Relaxed structures from a DFT study of an ordered monolayer of the carboxylic acid C12H22O2 (R-COOH → RCOO* + ½ H2, R = undec-10-enyl) on bare Ru(0001)

They can include metastable forms, forms that only their symmetry keeps from distorting, and reference structures, such as a clean host or a free molecule. Many lattices were held, and may come from another functional. Learned potentials proposed many of the starting structures, and made any amorphous part.

A slab (12 C, 21 H, 2 O and 12 Ru atoms), relaxed in rev-vdW-DF2 with the first 6 atoms held:
47
Lattice="-4.0455 -2.3357 0 0 -4.6713 0 0 0 42" pbc="T T F"
Ru -2.697 -3.114 1
Ru 0 -3.114 1
Ru -1.349 -0.779 1
Ru -1.349 -3.893 3.126
Ru -2.697 -1.557 3.126
Ru 0 -1.557 3.126
Ru -4.044 -5.451 5.273
Ru -2.693 -3.116 5.279
Ru -1.344 -0.781 5.274
Ru -4.039 -3.893 7.3
Ru -2.69 -1.565 7.343
Ru -1.352 -3.889 7.353
O -2.622 -1.755 9.424
O -1.499 -3.729 9.456
C -2.094 -2.752 10.024
C -2.195 -2.738 11.529
H -1.018 -0.936 11.651
H -3.176 -2.305 11.778
H -2.163 -3.772 11.907
H -0.129 -2.404 12.094
C -1.103 -1.894 12.194
H -2.43 -5.812 13.711
C -1.445 -1.644 13.663
H -0.272 -4.519 13.93
H -1.583 -2.614 14.178
C -0.44 -0.81 14.448
H -3.505 -3.659 14.467
H -1.894 -4.698 15.835
C -0.914 -0.543 15.875
H -3.806 -5.756 16.23
H -1.107 -1.508 16.382
C -4.004 -6.723 16.728
H -3.026 -2.567 16.79
C -0.497 -4.142 18.137
H -1.467 -3.611 18.069
H -3.381 -4.706 18.595
H -0.723 -0.443 18.613
C -3.602 -5.692 19.045
H -2.632 -1.55 19.112
H -1.067 -2.587 20.383
C -0.124 -3.165 20.46
H -0.391 -4.145 20.891
H -2.963 -3.755 21.071
C -3.229 -4.777 21.372
C -2.686 -5.284 22.482
H -2.92 -6.299 22.821
H -1.991 -4.707 23.097

A slab (12 C, 21 H, 2 O and 12 Ru atoms), relaxed in rev-vdW-DF2 with the first 6 atoms held:
47
Lattice="-4.0455 -2.3357 0 0 -4.6713 0 0 0 42" pbc="T T F"
Ru -2.697 -3.114 1
Ru 0 -3.114 1
Ru -1.349 -0.779 1
Ru -1.349 -3.893 3.126
Ru -2.697 -1.557 3.126
Ru 0 -1.557 3.126
Ru -4.044 -5.449 5.274
Ru -2.693 -3.115 5.279
Ru -1.345 -0.781 5.275
Ru -4.044 -3.894 7.299
Ru -2.694 -1.564 7.348
Ru -1.354 -3.89 7.351
O -1.574 -3.772 9.444
O -2.703 -1.803 9.437
C -2.286 -2.871 10.004
C -2.724 -3.109 11.431
H -3.726 -2.66 11.535
H -2.816 -4.199 11.568
H -1.674 -1.44 12.342
H -0.783 -2.971 12.402
C -1.791 -2.528 12.501
C -2.353 -2.796 13.897
H -2.494 -3.888 14.025
H -3.368 -2.356 13.964
H -1.35 -1.174 14.93
H -0.493 -2.718 15.01
C -1.503 -2.264 15.05
C -2.137 -2.544 16.413
H -3.149 -2.093 16.44
H -2.293 -3.635 16.524
H -1.157 -0.938 17.488
H -0.315 -2.489 17.583
C -1.323 -2.028 17.598
C -1.99 -2.305 18.946
H -2.175 -3.393 19.046
H -2.99 -1.829 18.963
H -0.952 -0.739 20.025
C -1.174 -1.818 20.141
H -0.191 -2.329 20.15
H -2.82 -6.127 21.489
C -1.878 -2.042 21.487
H -2.171 -3.104 21.595
H -0.613 -0.611 22.596
C -1.036 -1.623 22.654
C -0.763 -2.377 23.723
H -1.168 -3.388 23.826
H -0.137 -2.01 24.539

A slab (12 C, 21 H, 2 O and 12 Ru atoms), relaxed in rev-vdW-DF2 with the first 6 atoms held:
47
Lattice="-4.0455 -2.3357 0 0 -4.6713 0 0 0 42" pbc="T T F"
Ru -2.697 -3.114 1
Ru 0 -3.114 1
Ru -1.349 -0.779 1
Ru -1.349 -3.893 3.126
Ru -2.697 -1.557 3.126
Ru 0 -1.557 3.126
Ru -4.043 -5.452 5.274
Ru -2.695 -3.115 5.28
Ru -1.344 -0.782 5.274
Ru -4.03 -3.889 7.3
Ru -1.347 -3.884 7.348
Ru -2.686 -1.564 7.351
O -1.342 -3.647 9.435
O -2.495 -1.694 9.446
C -1.751 -2.574 10
C -1.272 -2.307 11.408
H -0.27 -2.763 11.496
H -1.166 -1.214 11.514
H -2.315 -3.942 12.391
H -3.188 -2.399 12.429
C -2.182 -2.851 12.517
H -0.567 -2.975 13.949
C -1.589 -2.547 13.894
H -1.458 -1.451 13.993
H -2.558 -4.155 14.98
H -3.43 -2.617 15.03
C -2.416 -3.06 15.072
C -1.775 -2.738 16.422
H -0.761 -3.184 16.461
H -1.622 -1.643 16.498
H -2.751 -4.307 17.559
C -2.583 -3.214 17.629
H -3.589 -2.751 17.603
H -0.919 -3.39 18.999
C -1.905 -2.887 18.96
H -1.688 -1.801 19.002
H -2.992 -4.35 20.138
C -2.722 -3.278 20.19
H -3.68 -2.722 20.187
H -1.091 -3.679 21.543
C -1.974 -3.008 21.504
H -1.578 -1.975 21.509
C -2.814 -3.232 22.726
H -3.38 -4.172 22.756
C -2.913 -2.379 23.75
H -2.352 -1.439 23.761
H -3.542 -2.59 24.617

A slab (24 C, 42 H, 4 O and 28 Ru atoms), relaxed in rev-vdW-DF2 with the first 14 atoms held:
98
Lattice="-9.4395 2.3357 0 0 -4.6713 0 0 0 42" pbc="T T F"
Ru -5.394 -3.114 1
Ru -2.697 -3.114 1
Ru 0 -3.114 1
Ru -6.742 -0.779 1
Ru -4.045 -0.779 1
Ru -1.349 -0.779 1
Ru -8.091 1.557 1
Ru -1.349 -3.893 3.126
Ru -8.091 -1.557 3.126
Ru -5.394 -1.557 3.126
Ru -2.697 -1.557 3.126
Ru 0 -1.557 3.126
Ru -6.742 0.779 3.126
Ru -4.045 0.779 3.126
Ru -5.393 -3.122 5.271
Ru -2.689 -3.117 5.277
Ru 0.001 -3.124 5.28
Ru -6.744 -0.778 5.265
Ru -4.041 -0.787 5.271
Ru -1.344 -0.781 5.285
Ru -8.087 1.549 5.271
Ru -8.056 -1.559 7.306
Ru -2.688 -1.566 7.306
Ru -6.77 0.764 7.306
Ru -4.052 0.776 7.335
Ru -1.339 -3.91 7.369
Ru -5.402 -1.579 7.353
Ru -9.425 0.778 7.38
O -5.352 -1.805 9.448
O -4.164 0.93 9.4
O -1.273 -4.099 9.472
O -0.097 -1.369 9.481
C -4.797 -2.812 10.007
C -0.687 -0.395 10.067
H -6.103 -0.136 11.136
C -4.965 -2.994 11.485
H -7.1 1.281 11.492
H -1.913 -2.216 11.631
C -0.707 -0.419 11.582
C -6.166 0.763 11.776
H -4.05 -3.47 11.869
H -2.841 -0.727 11.861
H -9.207 1.453 11.923
H -0.74 -4.054 11.958
H -5.091 -2.018 11.977
C -1.895 -1.231 12.135
H -7.309 -1.465 13.006
C -6.18 0.369 13.249
H -8.289 -0.071 13.464
H -5.215 -0.117 13.493
H -2.971 -3.237 13.695
C -1.803 -1.421 13.656
C -7.316 -0.565 13.651
H -0.834 -1.898 13.898
H -6.215 1.278 13.879
H -3.904 -1.786 14.061
C -2.929 -2.277 14.243
H -1.783 -0.434 14.157
H -8.358 1.867 14.966
C -7.214 -0.971 15.119
H -6.235 -1.462 15.287
H -9.307 -1.396 15.448
C -8.329 -1.894 15.597
H -3.961 0.271 15.642
C -2.791 -2.582 15.737
H -7.197 -0.061 15.75
H -1.819 -3.078 15.922
H -4.889 -2.975 16.102
C -3.916 -3.481 16.257
H -2.765 -1.641 16.318
H -9.342 0.564 16.937
C -8.172 -2.292 17.064
H -7.196 -2.797 17.196
H -0.822 -0.357 17.45
H -4.987 -0.987 17.611
C -9.287 1.469 17.571
H -8.12 -1.383 17.692
C -3.778 0.807 17.73
H -2.822 0.27 17.886
H -5.887 0.454 18.085
C -4.925 -0.072 18.231
H -3.713 -2.95 18.349
H -0.915 -3.098 18.881
C -9.103 1.051 19.037
H -8.121 0.547 19.138
C -0.734 -2.218 19.513
H -6.058 -2.269 19.631
C -4.781 -0.464 19.708
H -9.064 1.944 19.687
H -3.818 -0.997 19.832
C -5.906 -1.332 20.185
H -4.721 0.445 20.335
C -1.464 -2.062 20.622
H -2.223 -2.793 20.915
C -6.73 -1.039 21.195
H -1.325 -1.201 21.282
H -7.542 -1.707 21.488
H -6.62 -0.113 21.767

A slab (24 C, 42 H, 4 O and 28 Ru atoms), relaxed in rev-vdW-DF2 with the first 14 atoms held:
98
Lattice="-5.394 -4.6713 0 1.3485 -7.007 0 0 0 42" pbc="T T F"
Ru -4.045 -10.121 1
Ru -2.697 -7.786 1
Ru 0 -7.786 1
Ru -4.045 -5.45 1
Ru -1.348 -5.45 1
Ru -2.697 -3.114 1
Ru 0 -3.114 1
Ru -4.045 -8.564 3.126
Ru -1.348 -8.564 3.126
Ru -2.697 -6.228 3.126
Ru 0 -6.228 3.126
Ru -4.045 -3.893 3.126
Ru -1.348 -3.893 3.126
Ru 0 -1.557 3.126
Ru -4.046 -10.117 5.272
Ru -2.688 -7.799 5.27
Ru -0.002 -7.789 5.273
Ru -4.04 -5.449 5.267
Ru -1.346 -5.444 5.275
Ru -2.697 -3.119 5.278
Ru 0.006 -3.115 5.282
Ru -1.317 -8.553 7.318
Ru -0.007 -6.278 7.307
Ru -2.696 -6.23 7.326
Ru -0.037 -1.53 7.298
Ru -4.045 -8.571 7.36
Ru -4.061 -3.907 7.352
Ru -1.31 -3.866 7.378
O -2.918 -6.078 9.347
O -4.018 -4.097 9.437
O -4.194 -8.597 9.46
O -1.06 -3.866 9.51
C -3.438 -5.097 9.976
C 0.087 -3.902 10.082
H -1.435 -6.132 11.433
H -2.769 -7.253 11.486
C -3.363 -5.185 11.474
C 0.132 -3.869 11.607
H -3.296 -9.41 11.82
C -2.418 -6.296 11.906
H 0.79 -5.908 11.894
H -4.386 -5.348 11.864
H -3.054 -4.196 11.854
H 0.449 -2.848 11.892
H -0.893 -3.996 11.986
C -4.306 -9.57 12.233
H -1.661 -8.485 13.317
H -0.317 -7.351 13.251
C -2.251 -6.415 13.408
C -4.27 -9.534 13.773
C -1.285 -7.54 13.752
H -1.887 -5.46 13.832
H -3.231 -6.596 13.891
H -5.033 -4.593 14.039
H -3.68 -3.473 13.962
H -3.947 -8.533 14.111
H 0.102 -4.994 14.173
C -3.348 -10.603 14.379
H -0.503 -1.715 15.058
C -1.06 -7.717 15.244
H -1.885 -2.805 15.152
C -1.472 -1.868 15.571
H -2.033 -7.869 15.748
H -0.655 -6.78 15.669
C -3.247 -10.62 15.912
H -4.065 -5.704 16.043
H -2.683 -4.625 15.957
H -2.869 -9.646 16.271
H 1.141 -6.059 16.357
C -3.681 -4.738 16.419
H -4.732 -7.715 16.899
H -0.715 -4.133 17.044
C -1.239 -2.029 17.067
C -0.304 -3.179 17.424
H -0.826 -1.086 17.47
H -2.21 -2.164 17.58
H -2.971 -6.938 17.903
H -1.595 -5.846 17.855
C -3.509 -4.839 17.94
C -2.583 -5.996 18.33
H -3.103 -3.892 18.343
H -4.496 -4.964 18.423
H -3.567 -9.072 18.627
C -0.053 -3.278 18.931
C -4.42 -8.973 19.312
H 0.285 -2.282 19.279
H -0.435 -7.191 19.513
H -1.002 -3.469 19.464
C -2.365 -6.178 19.839
C -1.335 -7.231 20.138
H -2.028 -5.21 20.257
H -3.312 -6.42 20.353
C 0.955 -5.05 20.417
H -3.631 -10.422 20.644
C -1.418 -8.166 21.087
H 0.142 -4.989 21.145
H -1.957 -1.875 21.252
H -2.293 -8.249 21.736

A slab (24 C, 42 H, 4 O and 28 Ru atoms), relaxed in rev-vdW-DF2 with the first 14 atoms held:
98
Lattice="-9.4395 2.3357 0 0 -4.6713 0 0 0 42" pbc="T T F"
Ru -5.394 -3.114 1
Ru -2.697 -3.114 1
Ru 0 -3.114 1
Ru -6.742 -0.779 1
Ru -4.045 -0.779 1
Ru -1.349 -0.779 1
Ru -8.091 1.557 1
Ru -1.349 -3.893 3.126
Ru -8.091 -1.557 3.126
Ru -5.394 -1.557 3.126
Ru -2.697 -1.557 3.126
Ru 0 -1.557 3.126
Ru -6.742 0.779 3.126
Ru -4.045 0.779 3.126
Ru -5.395 -3.114 5.278
Ru -2.693 -3.113 5.275
Ru -9.436 -0.777 5.285
Ru -6.741 -0.774 5.272
Ru -4.039 -0.777 5.266
Ru -1.351 -0.774 5.271
Ru -8.095 1.565 5.276
Ru -5.376 -1.553 7.295
Ru -2.695 -1.552 7.313
Ru -0.015 -1.55 7.302
Ru -6.725 0.787 7.35
Ru -1.343 -3.883 7.373
Ru -8.107 -1.544 7.371
Ru -4.042 0.783 7.35
O -6.502 0.905 9.427
O -4.231 0.865 9.427
O -1.159 -3.782 9.468
O -8.33 -1.469 9.481
C -5.365 1.012 10
C -0.026 -3.744 10.063
H -4.192 -1.478 11.156
C -5.348 -3.287 11.459
C -0.065 -3.608 11.575
H -3.232 -2.88 11.61
H -8.292 0.513 11.616
H -6.317 -2.818 11.689
H -1.043 -3.169 11.832
C -4.184 -2.364 11.82
H -0.065 -4.63 12.005
H -7.403 -0.95 11.998
H -5.296 0.456 12.058
C -8.366 -0.44 12.172
H -3.11 -0.109 13.063
C -4.262 -1.933 13.279
H -5.235 -1.433 13.463
H -2.161 -1.511 13.561
C -3.133 -1.004 13.715
C -8.564 -0.163 13.667
H -7.387 1.649 13.7
H -0.1 -1.997 13.818
H -4.269 -2.828 13.93
H -6.483 0.203 14.147
H -8.633 -1.12 14.221
C -7.461 0.707 14.275
H -2.112 -3.427 15.028
C -3.267 -0.582 15.176
H -4.244 -0.081 15.32
H -1.176 -0.167 15.523
H -6.473 -1.811 15.69
C -2.151 0.338 15.662
H -3.302 -1.485 15.816
C -7.654 1.047 15.755
H -8.626 1.558 15.892
H -5.564 -3.243 16.169
C -6.537 -2.732 16.302
H -7.714 0.117 16.352
H -1.146 -2.111 16.989
C -2.315 -3.927 17.126
H -3.291 -3.42 17.252
H -0.226 -3.521 17.514
C -1.201 -3.012 17.63
H -5.478 -0.565 17.686
C -6.703 -2.35 17.773
H -2.368 -0.161 17.76
H -7.657 -1.805 17.912
H -4.597 -2.017 18.164
C -5.558 -1.484 18.299
H -6.79 1.404 18.388
H -0.123 -0.78 18.922
C -1.386 -2.584 19.093
H -2.367 -2.076 19.189
C -0.312 -1.652 19.564
H -1.429 -3.472 19.749
H -4.432 0.7 19.727
C -5.718 -1.1 19.777
H -6.68 -0.562 19.893
C -4.593 -0.241 20.272
H -5.79 -2.012 20.398
C -9.023 0.533 20.674
H -8.259 1.26 20.961
C -3.777 -0.551 21.283
H -9.17 -0.322 21.342
H -2.961 0.109 21.588
H -3.896 -1.482 21.845

A slab (12 C, 21 H, 2 O and 16 Ru atoms), relaxed in rev-vdW-DF2 with the first 8 atoms held:
51
Lattice="-5.394 0 0 0 -4.6713 0 0 0 42" pbc="T T F"
Ru -2.697 -3.114 1
Ru 0 -3.114 1
Ru -4.045 -0.779 1
Ru -1.349 -0.779 1
Ru -4.045 -3.893 3.126
Ru -1.349 -3.893 3.126
Ru -2.697 -1.557 3.126
Ru 0 -1.557 3.126
Ru -5.392 -3.125 5.263
Ru -2.696 -3.126 5.269
Ru -4.043 -0.783 5.265
Ru -1.352 -0.797 5.27
Ru -4.074 -3.91 7.305
Ru -5.363 -1.564 7.303
Ru -1.341 -3.9 7.355
Ru -2.706 -1.588 7.365
O -1.444 -3.725 9.434
O -2.674 -1.816 9.467
C -2.096 -2.804 10.038
H -3.772 -4.471 11.154
C -2.248 -2.963 11.528
H -4.412 -2.916 11.72
C -3.591 -3.642 11.865
H -1.418 -3.593 11.883
H -2.183 -1.976 12.017
H -5.317 -0.788 12.957
C -3.595 -4.19 13.294
H -2.821 -0.306 13.374
C -4.942 -0.091 13.734
H -0.29 -3.943 13.796
H -3.286 -3.395 14.001
H -1.294 -1.97 14.771
H -4.178 -1.666 15.005
C -4.883 -0.817 15.078
C -0.85 -1.324 15.555
H -1.54 -0.465 15.666
H -4.458 -0.137 15.844
H -2.607 -3.241 16.601
H -0.11 -2.967 16.758
C -0.785 -2.097 16.871
C -2.153 -2.574 17.361
H -2.836 -1.71 17.456
H -0.321 -1.463 17.652
H -3.904 -4.547 18.534
H -1.376 -4.156 18.606
C -2.08 -3.306 18.709
C -3.409 -3.81 19.182
H -1.646 -2.631 19.469
C -4.019 -3.424 20.306
H -4.992 -3.824 20.598
H -3.562 -2.69 20.976

A slab (12 C, 21 H, 2 O and 16 Ru atoms), relaxed in rev-vdW-DF2 with the first 8 atoms held:
51
Lattice="2.697 4.6713 0 -2.697 4.6713 0 0 0 42" pbc="T T F"
Ru 0 1.557 1
Ru -1.348 3.893 1
Ru 1.348 3.893 1
Ru 0 6.228 1
Ru 0 3.114 3.126
Ru -1.349 5.45 3.126
Ru 1.348 5.45 3.126
Ru 0 7.786 3.126
Ru -0.002 1.557 5.276
Ru -1.356 3.888 5.286
Ru 1.341 3.888 5.265
Ru -0.006 6.225 5.264
Ru 1.363 5.459 7.296
Ru -0.011 7.779 7.308
Ru -0.017 3.122 7.365
Ru -1.352 5.432 7.357
O -1.162 5.318 9.445
O -0.009 3.363 9.464
C -0.441 4.433 10.02
H -0.129 6.838 11.202
H 1.109 4.577 11.429
C 0.009 4.7 11.44
C -0.364 6.082 11.973
H -0.369 3.889 12.09
H -1.458 6.146 12.126
H 0.147 8.561 13.041
H 1.47 6.385 13.069
C 0.379 6.421 13.265
C 0.015 7.794 13.83
H 0.188 5.645 14.032
H 1.634 3.141 14.089
H -0.78 3.515 14.781
H 0.537 0.978 14.851
C -1.855 3.513 15.054
C -2.233 4.873 15.638
H 0.733 7.407 15.836
H 2.096 4.854 15.947
H -0.313 5.354 16.527
H 0.916 2.738 16.75
C -1.374 5.276 16.836
C 0.872 1.912 17.485
H -1.405 4.469 17.592
H -0.193 1.815 17.774
H 0.039 7.185 18.447
C -1.006 6.957 18.728
H -0.954 6.068 19.387
C 1.101 3.426 19.502
H 0.029 3.338 19.73
H -2.555 4.612 19.739
C 1.77 4.497 19.936
H 1.286 5.287 20.514

A slab (12 C, 21 H, 2 O and 16 Ru atoms), relaxed in rev-vdW-DF2 with the first 8 atoms held:
51
Lattice="-5.394 0 0 0 -4.6713 0 0 0 42" pbc="T T F"
Ru -2.697 -3.114 1
Ru 0 -3.114 1
Ru -4.045 -0.779 1
Ru -1.349 -0.779 1
Ru -4.045 -3.893 3.126
Ru -1.349 -3.893 3.126
Ru -2.697 -1.557 3.126
Ru 0 -1.557 3.126
Ru -5.391 -3.119 5.265
Ru -2.699 -3.133 5.269
Ru -4.046 -0.79 5.269
Ru -1.346 -0.789 5.264
Ru -1.313 -3.899 7.303
Ru -2.691 -1.565 7.35
Ru -0.028 -1.573 7.306
Ru -4.052 -3.923 7.371
O -2.776 -1.38 9.423
O -3.972 -4.125 9.479
C -3.367 -0.429 10.041
H -1.545 -1.669 11.444
C -3.365 -0.523 11.551
H -4.105 -1.307 11.804
H -3.737 -4.246 11.973
C -1.994 -0.919 12.119
H -1.321 -0.04 12.104
H -0.243 -2.626 13.291
H -2.765 -2.373 13.512
C -2.073 -1.508 13.527
C -0.712 -1.968 14.051
H -0.038 -1.094 14.153
H -2.518 -0.776 14.231
H -4.337 -3.821 15.095
H -1.455 -3.593 15.268
C -0.783 -2.72 15.379
C -4.811 -3.193 15.876
H -4.144 -2.319 16.006
H -1.25 -2.075 16.15
H -3.037 -0.426 16.934
H -0.146 -0.186 17.057
C -4.878 -3.978 17.185
C -3.508 -4.434 17.686
H -2.842 -3.555 17.779
H -5.36 -3.348 17.96
H -4.195 -1.39 18.972
C -3.565 -0.484 19.039
H -1.427 -0.077 19.42
C -2.205 -0.836 19.571
H -4.074 -4.486 19.763
C -1.889 -1.962 20.216
H -2.632 -2.742 20.406
H -0.882 -2.138 20.601
